Computed values

Calculations on TiSi3O8 [P2/m] ((001) in-plane biaxial strain of +1.5%) with PBE0 yield a calculated E_gap of 3.60 eV.
Calculations on In2TeSe [Fmmm] (-0.75% biaxial strain in the (010) plane) with SCAN+rVV10 yield a calculated E_gap of 0.00 eV.
Calculations on CuSr2O2I [R-3m] ((0001) in-plane biaxial strain of -1.6%) with evGW0@r²SCAN yield a calculated E_gap of 4.17 eV.
With HSE06, we obtain for CsBrI6 [R-3m] a calculated E_gap of 1.68 eV.